Crystal, Space group, Theory, Remark, net magnetic moment μ [μ_B/atom]
NiMnTeO6, P42nm, r2SCAN+U, -, 0.56
OsKCs2O6, "P4mm, tetragonal", DFT (r2SCAN), -, 0.10
FeCuCs2F6, "I4/mmm, tetragonal", r2SCAN+U, -, 0.00
EuSrP2O6, "P3m1, trigonal", DFT (r2SCAN), the magnetic order is undecided, 0.70